We ran DFT (PBEsol) on CuAlCr4S8 (F-43m) (+1% biaxial strain in the (111) plane) (remark: doubtful) and found that its density of states within about 0.4 eV of the Fermi energy is 0.127 states/eV per atom and its spin polarization near EF is 29.38 %.